First-principles data

W3Nb (Cmmm, #65), biaxial ε_∥ = -3%, (001) plane
functional: PW91
electronic density of states near the Fermi level (within about 0.2 eV): 0.446 states/eV per atom
strain energy E_s: 46.15 meV atom⁻¹
direction-averaged in-plane stress σ_ip (positive for tension): -15.63 GPa

InCu2ScO4 (P2/m, #10), biaxial ε_∥ = -1%, (001) plane
functional: DFT-PBE
longest In–neighbour distance in the first coordination sphere: 2.222 Å
strain along the (001) plane normal: 0.609 %